Simulation summary

LaZn5P in P4/mmm by PBEsol (remark: without LO-TO splitting) → highest zone-center phonon 208 cm⁻¹
K₂PtC₂ in P3̄m1 by rSCAN → volume 23.6 Å³ per atom